Computed values

MACE-MPA-0 (machine-learned potential) predicts that HfZr2N in Immm has a lowest optical-branch frequency at the BZ center (negative for an imaginary mode) of 107.5 1/cm.
GGA-PBEsol predicts that HgGa₂Po₄ in I4̄2m, #121 has a lowest optical-branch frequency at the BZ center (negative for an imaginary mode) of 32.84 1/cm.
PET-OMat-S (machine-learned potential) gives SrMgAl4 in P6/mmm a lowest optical-branch frequency at the BZ center (negative for an imaginary mode) of 86.60 1/cm.
PET-OMat-S (machine-learned potential) gives PdNi₂Ge₂ in Pm, #6 a lowest optical-branch frequency at the BZ center (negative for an imaginary mode) of 75.44 1/cm.
GGA-PBEsol gives MnRu₅Ga₄ in P4/mmm, #123 a lowest optical-branch frequency at the BZ center (negative for an imaginary mode) of 74.42 1/cm.
GGA-PBEsol predicts that MgRh₄Zn₃ in R3̄m, #166 has a lowest optical-branch frequency at the BZ center (negative for an imaginary mode) of 104.2 1/cm.
GGA-PBEsol predicts that CaNi₂SiAs in I4mm, #107 has a lowest optical-branch frequency at the BZ center (negative for an imaginary mode) of 105.0 1/cm.
MACE-MPA-0 (machine-learned potential) gives Cu₂HgGeS₃Se in Cm, #8 a lowest optical-branch frequency at the BZ center (negative for an imaginary mode) of 38.80 1/cm.
GGA-PBEsol gives FeCo₂Ni₂ in I4mm, #107 a lowest optical-branch frequency at the BZ center (negative for an imaginary mode) of 128.7 1/cm.
SevenNet-l3i5 (machine-learned potential) gives BaGaTaO5 in C2/c a lowest optical-branch frequency at the BZ center (negative for an imaginary mode) of 48.26 1/cm.
PET-OMat-S (machine-learned potential) gives Mg₅Ag₄Zn in P4/mmm, #123 a lowest optical-branch frequency at the BZ center (negative for an imaginary mode) of 51.53 1/cm.
SevenNet-0 (machine-learned potential) gives YCoGa in P-62m a lowest optical-branch frequency at the BZ center (negative for an imaginary mode) of 101.7 1/cm.